{"formula": "Ca/Zr co-substituted wurtzite AlN with cation-site fractions of 16.7% Ca and 16.7% Zr", "case": "(0001) film, biaxial strain ε = 0%, one Al₃₂Ca₈Zr₈N₄₈ quasirandom cell, no domain walls", "xc": "LDA", "remark": "not checked against measurements", "second-order elastic constant C11 [GPa]": 266, "second-order elastic constant C12 [GPa]": 138, "second-order elastic constant C13 [GPa]": 123, "second-order elastic constant C33 [GPa]": 207, "second-order elastic constant C44 [GPa]": 78}
{"formula": "polar orthorhombic (Pca21) HfO₂ with Ce on 37.5% of the cation sites", "case": "stress-free, single Hf₂₀Ce₁₂O₆₄ special quasirandom structure, lowest-barrier path found without constraints for polarization reversal in 32 formula units", "xc": "r2SCAN+rVV10", "remark": "not checked against measurements; the polar phase is strongly distorted", "polarisation switching barrier [meV per formula unit]": 0.3}
{"formula": "amorphous SiO₂ with 4.1 OH/nm²", "case": "band of the Si-O stretch of OH bonded to Si (mixed with the motion of the slab's own bonds; bend of OH bonded to Si; the higher in wavenumber of 2 such; 3 modes per cell) at the reacting site after the step O-H* + O-MoCl4* → (O)2MoCl3* + HCl (earlier: MoCl5 binds at O-H and loses Cl as HCl), cell area 1.5 nm²", "xc": "r2SCAN+rVV10", "remark": "such values missed their lab check in r2SCAN+rVV10; one small patch, and a learned potential made the glass; the product may have lower forms", "harmonic wavenumber of the lowest mode in the band [cm-1]": 977, "maximum harmonic wavenumber among the band's modes [cm-1]": 998}
{"formula": "anatase polymorph of TiO₂ with 1 Be and 1 W incorporated substitutionally at Ti sites for every 8 formula units", "case": "lowest-energy config. found, stress = 0, SG P1, ideal anatase axes, a ≤ b, single domain, const. strain, T = 0 K", "xc": "PBEsol", "remark": "the same calculation in r2SCAN+rVV10 missed its lab check; the cell is polar, so this may be a frozen ferroelectric's response", "orientationally averaged static dielectric constant": 39.1, "a-axis static dielectric constant": 47.2, "static εr along b": 45.9, "static relative permittivity along the c axis": 24.3}
{"formula": "SnS-type phase of monolayer SnS", "case": "at -2% strain along the zigzag axis with the other axis held, in a form with no polar shift, on the polar form's lattice", "xc": "r2SCAN+rVV10", "remark": "not checked against measurements", "total energy with respect to the polar structure [meV per 4-atom cell]": 121.87}
{"formula": "low-density a-InGaZnO₄ model with ρ = 5.24 g·cm⁻³", "case": "In atom (neighbours O at 2.08, 2.12, 2.12, 2.16 and 2.28 Å; nearest metal In at 3.15 Å; 4.24 Å from the defect) at an O vacancy (charge +1; the missing O was bonded to 2 Ga and 1 Zn; nearest metals Ga at 1.8 Å, Ga at 1.8 Å, Zn at 2.2 Å, Ga at 3.2 Å and In at 3.4 Å)", "xc": "r²SCAN", "remark": "not checked against measurements; a learned potential made the glass; this method's Ga and In couplings were 30 to 70% too small in two measured radicals; the isotropic part lacks core polarization; this form is never the stable one in HSE06", "isotropic hyperfine parameter a for In-115 [MHz]": 97.0, "¹¹⁵In hyperfine interaction along the principal axis of weakest coupling [MHz]": 93.0, "¹¹⁵In hyperfine interaction along the principal axis of second-strongest coupling [MHz]": 94.0, "principal ¹¹⁵In hyperfine coupling constant of greatest magnitude [MHz]": 105}
{"formula": "gas-phase reaction MgClI → MgCl + I", "xc": "a collision-limit estimate on ωB97M-V//PBE0-D3(BJ)", "remark": "not checked against measurements", "upper-bound log10 k(p→∞) at 200 °C, with k in s⁻¹": -19.6, "upper-bound log10 k(p→∞) at 300 °C, with k in s⁻¹": -13.4, "upper-bound log10 k(p→∞) at 400 °C, with k in s⁻¹": -9.0}
{"formula": "AlH₂Cl(ads) → AlHCl(ads) + H(ads) on NiAl(110) with mixed Al/Ni termination", "xc": "rev-vdW-DF2", "remark": "this method puts whole depositions too far uphill", "ΔE_rxn (species adsorbed separately) [eV]": -0.23}
{"formula": "fourth transition state in the aqueous cleavage of the Hf-O bond of Hf(OH)3-OZr(OH)3 (a cluster model of doped or mixed HfO2) by H3PO4", "case": "3 further explicit waters, etchant at 1 mol/L, a path on which the metal first binds the new group; at this point: 2 H transfers", "xc": "ωB97M-V/SMD//B3LYP-D4", "WBI(Hf–O_leaving)": 0.30, "intrinsic atomic orbital (IAO) charge on the Hf center [e]": 1.72, "IAO charge on the leaving O [e]": -0.75}
{"formula": "gaseous IrOI2⁺", "case": "singlet, cation of: diiodooxoiridium", "xc": "r2SCAN-D4//ωB97X-D3(BJ)", "remark": "a ground state's spin is unsure", "singlet–triplet electronic energy gap (ET − ES) [eV]": 0.04}
{"formula": "complexation equilibrium [ScF(H₂O)₅]²⁺ + F⁻ ⇌ [ScF₂(H₂O)₄]⁺ + H₂O in water", "xc": "PBE0-D3(BJ)/SMD//B3LYP-D4 with no outer waters", "remark": "the same calculation in ωB97M-V/SMD missed its lab check; the method's mean absolute error on like measurements is 8.8 log units", "log10 K_assoc at T = 25 °C": 21.8}
{"formula": "Cu₂O(100) model of the Cu native oxide, with 5.6 bridging OH sites per nm²", "case": "inhibitor layer of bis(dimethylamino)dimethylsilane (bound by SiMe2(NMe2)2 + H* → SiC4H12N* + C2H7N), 1.43 nm² supercell", "xc": "optB88-vdW//r2SCAN+rVV10", "remark": "r2SCAN+rVV10 missed its lab check on layers' densities and losses", "saturation coverage θ_sat (filled until no sites remain or further molecules gain over 0.5 eV less than the first) [molecules per nm²]": 1.4}
{"formula": "BH2Cl adsorbed on Rh(211)", "xc": "r2SCAN+rVV10//rev-vdW-DF2", "remark": "the same calculation in rev-vdW-DF2 missed its lab check on binding energies; the slab's lower magnetic state isn't used", "adsorption free energy in the harmonic approximation at 200 °C and 10 Pa [eV]": -1.71, "adsorption free energy in the harmonic approximation at 300 °C and 10 Pa [eV]": -1.45, "adsorption free energy in the harmonic approximation at 400 °C and 10 Pa [eV]": -1.19}
{"formula": "HCl on an otherwise clean Cu(110) surface", "case": "associative (non-dissociative) adsorption at 0.93 nm⁻²", "xc": "rev-vdW-DF2", "remark": "at best metastable, as a reacted form is lower in r2SCAN+rVV10", "shortest bond from adsorbate Cl to surface Cu [Å]": 2.53}
{"formula": "Si_2O≡Si dangling bond near the Si(001)/Al₂O₃ interface", "case": "0.6 Å into the Si from interface 1, the upper (001) face of Si against Al2O3, total charge 0, reaction: Si-H + H′2 → Si-H′ + HH′", "xc": "r2SCAN + transition-state theory with a kT/h prefactor", "remark": "one path at one site in one model; the same calculation in HSE06 missed its lab check", "log10 of the forward rate constant (s⁻¹) from the ZPE-corrected barrier at 125 °C": -13.3, "log10 of the forward rate constant (s⁻¹) from the ZPE-corrected barrier at 400 °C": -2.3, "log10(k_reverse [s⁻¹]) at 125 °C, incl. ZPE": -13.3, "log10(k_reverse [s⁻¹]) at 400 °C, incl. ZPE": -2.3}
{"formula": "the aqueous oxidation of the Si-Si bond of Si(SiH3)(OH)2-SiH3 (a cluster model of silicon) by H2O2 with HF", "case": "3 further explicit waters, etchant at 1 mol/L, its parts already together, an alternative to the lowest path found, multistep oxidation", "xc": "LC-ωPBE-D3(BJ)/SMD//B3LYP-D4", "remark": "this method missed its lab check", "ΔG‡ at 25 °C (maximum rise in G from the reactants or any prior minimum) [kJ mol⁻¹]": 108.1}
{"formula": "gas-phase reaction CH3C(O)OH + Si(O)(OSiH3)2 → Si(OH)(OSiH3)2(OC(O)(CH3))", "case": "second reactant: a molecular model of a silanone, which is an Si=O; surface modeled: silica", "xc": "ωB97X-D3(BJ)", "net atomic charge on the product's reaction-site Si from Hirshfeld population analysis [e]": 0.61}
{"formula": "gas-phase dissociative electron attachment e⁻ + SiMe2F2 → SiMeF2 + CH3⁻", "xc": "ωB97M-V//ωB97X-D3(BJ)", "remark": "not checked against measurements", "thermodynamic energy threshold E_thr at 0 K [eV]": 4.20}
{"formula": "the reaction CH3CCH* → CH2CCH* + H* on N/Ti-terminated TiN(100)", "xc": "rev-vdW-DF2", "remark": "this method missed its lab check", "forward barrier Ea,fwd, referenced to the adsorbed reactant [eV]": 1.07, "Ea,app (from the gas-phase reactant) [eV]": 0.44}
{"formula": "CCHCO(ads) → CHC(ads) + CO(ads) on Co(0001)", "xc": "harmonic transition-state theory on r2SCAN+rVV10//rev-vdW-DF2", "remark": "the same calculation in rev-vdW-DF2 missed its lab check on barriers", "base-10 logarithm of the forward reaction rate constant in s⁻¹ at 200 °C": 9.3, "base-10 logarithm of the forward reaction rate constant in s⁻¹ at 300 °C": 10.1, "base-10 logarithm of the forward reaction rate constant in s⁻¹ at 400 °C": 10.7, "log10 of the site-normalized backward rate constant in s⁻¹ at unit coverages, 300 °C": 0.6}
{"formula": "the gas-phase ion-pair formation e⁻ + MoCl3(OEt) → MoCl2(OEt)⁺ + Cl⁻ + e⁻", "xc": "PBE0-D3(BJ)//ωB97X-D3(BJ)", "remark": "not checked against measurements", "thermodynamic energy threshold E_thr at 0 K [eV]": 7.74}
{"formula": "hydroxylated cubic bixbyite In₂O₃(111) (3.4 bridging OH/nm²)", "case": "surface In atom (bonded to 5 O; 1.5 Å below the adsorbate-free surface's top heavy atom) beside the adsorbed product of the step O-H* + HfCl4 → O-HfCl3* + HCl, surface coverage 0.56 nm⁻²", "xc": "r2SCAN ΔSCF on r2SCAN+rVV10 geometries", "remark": "its lab check passed, but had no case like this; its calibration, in a metal, may not carry over; the product may have lower forms", "In 3d5/2 XPS binding energy referred to the vacuum level of the surface before adsorption and calibrated to a single measured peak [eV]": 448.74}
{"formula": "SiClF(ads) → SiF(ads) + Cl(ads) on Si-terminated NbSi₂(101̄2)", "xc": "rev-vdW-DF2", "Si-Cl bond length in the transition state (breaking bond) [Å]": 2.38, "ν_imag of the transition state (magnitude, slab frozen) [cm-1]": 47, "net atomic Bader charges summed over the adsorbate in the transition state [e]": -0.60, "E_ZPE(TS) − E_ZPE(IS) [eV]": -0.02}
{"formula": "amorphous In-Ga-Zn-O (In:Ga:Zn = 3:1:1)", "case": "O atom (neighbours In at 2.11 Å (which has 5 O), In at 2.14 Å (4 O), In at 2.18 Å (6 O); 3.23 Å from the defect) at an O vacancy (charge +1; the missing O was bonded to 4 In; nearest metals In at 1.9 Å, In at 2.1 Å, In at 2.3 Å, In at 2.8 Å and Zn at 3.8 Å)", "xc": "r²SCAN", "remark": "not checked against measurements; a learned potential made the glass; the structure isn't a minimum in HSE06; this form is never the stable one in HSE06", "¹⁷O Fermi contact term [MHz]": -55.5, "¹⁷O hyperfine principal value (smallest in magnitude) [MHz]": -40.0, "¹⁷O hyperfine tensor eigenvalue of second-largest magnitude [MHz]": -40.3, "oxygen-17 principal hyperfine parameter A of largest magnitude [MHz]": -86.3}
{"formula": "Cl in place of one N atom 4.8 Å below the N-terminated ε-TaN(10-11) surface", "xc": "RPBE on rescaled rev-vdW-DF2 geometries", "remark": "the same calculation in rev-vdW-DF2 missed its lab check on pure metals", "substitution energy (Cl taken from gaseous HCl minus ½ H2, N returned to gaseous NH3 minus 3/2 H2) [eV]": 5.76}
{"formula": "Nd in place of Hf at the 180° domain wall on (010) in polar orthorhombic (Pca21) Hf0.5Zr0.5O2", "case": "with the tetragonal pattern reversed and the polar layers in register, which is locally Pbca, cations ordered in planes that alternate along c, charge -1, defect at (0, 0, 0) of the non-polar parent's cell, one defect per 53 Å² of wall, wall moving with oxygen crossing the cation plane", "xc": "r2SCAN+rVV10", "remark": "not checked against measurements; uncorrected for its images' field, which can attract the wall", "energy barrier for the domain wall to step through the defect in the easier direction [eV]": 0.769, "barrier to the wall stepping through the defect in the less favorable direction [eV]": 0.846, "ΔE_barrier for the DW to pass the defect, overall, easier direction [eV]": 0.837, "overall DW propagation barrier across the defect site (harder direction) [eV]": 0.902}
{"formula": "wurtzite AlN", "sg": "P63mc", "case": "Ge on Al's site", "xc": "r²SCAN", "remark": "this charge state isn't settled", "nearest-neighbour distance dNN of Ge (neighbour: N), charge 0 [Å]": 2.00, "Ge off-site displacement, q = 0 [Å]": 0.05, "nearest-neighbour distance dNN of Ge (neighbour: N), charge -1 [Å]": 2.02, "Ge off-site displacement, q = -1 [Å]": 0.03}
{"formula": "amorphous In-Ga-Zn-O (In:Ga:Zn = 1:1:4)", "case": "O atom (bonded to 2 In, 1 Ga and 1 Zn; 3.94 Å from the defect) at interstitial H (charge -1; as a hydroxyl; nearest metals Zn at 2.4 Å, Zn at 2.4 Å, Ga at 3.1 Å, In at 3.4 Å and Ga at 3.4 Å)", "xc": "HSE06 on r2SCAN geometries", "remark": "such values missed their lab check; a learned potential made the glass; metals trap two of the electrons, and in HSE06 such forms are almost never as stable as charge +1; the sign means little, as η is near 1", "C_Q (e²qQ/h) of ¹⁷O [MHz]": 2.68}
{"formula": "free-standing HfO₂ slab (parent phase: non-polar orthorhombic Pbcn, orientation: (111), cation layers: 5)", "case": "top and bottom surfaces each with 1 HF added per 48 Å², Miller indices of the 4.9 × 5.7 × 5.2 Å cell", "xc": "r2SCAN+rVV10", "remark": "not checked against measurements; sensitive to the arrangement of H; the k-mesh can miss a band edge", "ionisation energy (mean of both faces) [eV]": 7.63, "mean of the top- and bottom-surface EAs [eV]": 2.61, "theoretical bandgap energy (counting any surface states) [eV]": 5.02}
{"formula": "gas-phase reaction SiH₂Cl₂ + H₂O₂ → SiH₂ClOOH + HCl", "xc": "r2SCAN-D4//ωB97X-D3(BJ)", "enthalpy change from reactants to products at 298 K [kJ mol⁻¹]": -1.9}
{"formula": "gas-phase reaction ZrCl₄ + HI → ZrCl₃I + HCl", "xc": "transition-state theory with Eckart tunneling on PBE0-D3(BJ)//ωB97X-D3(BJ)", "remark": "the same calculation in ωB97M-V missed its lab check on rates", "log₁₀ of the second-order rate constant (cm³ molecule⁻¹ s⁻¹) in the infinite-pressure limit at 100 °C": -16.1, "log₁₀ of the second-order rate constant (cm³ molecule⁻¹ s⁻¹) in the infinite-pressure limit at 200 °C": -15.4, "log₁₀ of the second-order rate constant (cm³ molecule⁻¹ s⁻¹) in the infinite-pressure limit at 300 °C": -14.8, "log₁₀ of the second-order rate constant (cm³ molecule⁻¹ s⁻¹) in the infinite-pressure limit at 400 °C": -14.4}
{"formula": "the gas-phase reaction Sn(iBu)Cl3 → SnCl3 + iBu", "xc": "r2SCAN-D4//PBE0-D3(BJ)", "reaction enthalpy for bond cleavage at 298 K [kJ mol⁻¹]": 249.0}